the zirconium lead sulfide ZrPbS in P4/nmm (at p = 0.5 GPa) was studied in DFT (PBEsol) (remark: doubtful), where its N(EF) equals 0.372 states/eV per atom.
TiTa intermetallic in Cmmm was studied in LDA+SOC, where its N(EF) equals 1.819 states/eV per atom and its ⟨vF⟩ equals 3.344 10⁵ m/s.
Sc3TlN in Pm-3m was studied in DFT (PBEsol), where its N(EF) equals 0.452 states/eV per atom, its Voigt–Reuss–Hill shear modulus equals 87.79 GPa, its Hill-averaged Young's modulus equals 210.4 GPa, its elastic stiffness c11 equals 236.8 GPa, its elastic stiffness c12 equals 56.12 GPa and its elastic stiffness c44 equals 86.13 GPa.
VS2 in P-3m1 (on the lattice of HfS2) was studied in LDA (VWN), where its N(EF) equals 0.692 states/eV per atom, its ⟨vF⟩ equals 1.319 10⁵ m/s, its spin polarization near EF equals 85.35 % and its maximum atom-resolved spin moment equals 1.091 μ_B.
PtRu2GaAl2 intermetallic in Cmmm (at p = 10 GPa) was studied in PBE+SOC, where its N(EF) equals 0.209 states/eV per atom.
the hafnium platinum telluride HfPtTe4 in P2/m was studied in PBE+rVV10L, where its N(EF) equals 0.379 states/eV per atom.
Within WC, Li2PdGa intermetallic in F-43m is found to have a N(EF) of 0.371 states/eV per atom and a ⟨vF⟩ of 8.413 10⁵ m/s.
Within DFT-LDA, the calcium zirconium carbide CaZrC4 in P-1 is found to have a N(EF) of 0.246 states/eV per atom.
the barium strontium manganese oxide BaSrMn2O6 in P4/mmm was studied in DFT (PBE) (remark: not the ground state), where its N(EF) equals 0.407 states/eV per atom, its spin polarization near EF equals 53.35 % and its maximum atom-resolved spin moment equals 2.878 μ_B.
Co4FePt3 intermetallic in I4/mmm was studied in DFT (PBE), where its N(EF) equals 1.191 states/eV per atom and its maximum atom-resolved spin moment equals 2.988 μ_B.
the barium strontium tantalum oxide BaSrTa2O6 in P4/mmm (+0.8% strain applied along the [100] axis) was studied in DFT (PBE) (remark: doubtful: the k-mesh, or the interpolation on it, may be too coarse), where its N(EF) equals 0.245 states/eV per atom.
Within DFT (PBE), Cu2FeSn in Amm2 (at 6 GPa) is found to have a N(EF) of 0.588 states/eV per atom, a spin polarization near EF of -33.97 % and a maximum atom-resolved spin moment of 2.196 μ_B.